Computed values

O vacancy holding one H in amorphous In-Ge oxide (In:Ge = 5:1), charge 0, with H bonded to Ge at 1.58 Å, In at 2.18 Å, and 2.64 Å from the nearest O by DFT (r2SCAN) (remark: a learned potential made the glass) -> net atomic charge of H from Bader analysis -0.38 e
Ir [Fm-3m], cleavage through a sheet of interstitial H in the (111) plane, 5.21 H per nm² or 1 per 3 primitive cells of the plane, neutral cell, cut between atomic planes 2.22 Å apart, with H on the relaxed surface after cleaving by DFT (r2SCAN) -> partial charge on hydrogen from Bader analysis -0.06 e, shortest hydrogen-iridium distance 1.584 Å, H height above the topmost host atom 1.58 Å
one additional H atom incorporated in an amorphous W36Si14N50 matrix, in one cell, at the highest saddle of the easiest endless path, with nearby atoms W 1.68, N 1.89, N 2.15 Å away by DFT (r2SCAN) (remark: a learned potential made the glass) -> AIM charge of H -0.25 e, est. partial vol. of H 3.4 Å^3, change in the cell's magnetic moment on adding H 0.07 Bohr magnetons, displacement of the most displaced host atom (N) 0.28 Å
SiC [P6_3mc], interstitial H at the single Shockley stacking fault (3,1) on (0001), 4H polytype, Zhdanov numbers counted towards the Si face, charge +1 by r²SCAN (VASP) (remark: a relaxation didn't converge) -> net Bader charge of H on the most stable site near the fault center 0.0 e, minimum H–C separation, lowest-energy site near the fault center 1.114 Å
an O vacancy holding one H in amorphous SnO2, charge 0, with H bonded to Sn at 1.72 Å, Sn at 2.07 Å, and 2.38 Å from the nearest O by DFT (r2SCAN) (remark: a learned potential made the glass) -> net atomic charge of H from Bader analysis -0.38 e
TaSi2 [P6_222], H_i, most stable site, H next to 2 Si and 2 Ta by DFT (r2SCAN) -> partial charge on hydrogen from Bader analysis -0.62 e, H Bader volume 4.2 Å^3
MoSi2 [I4/mmm], H trapped at a vacancy of Si, H next to 1 Mo and 4 Si by DFT (r2SCAN) -> partial charge on hydrogen from Bader analysis -0.28 e, H Bader volume 4.9 Å^3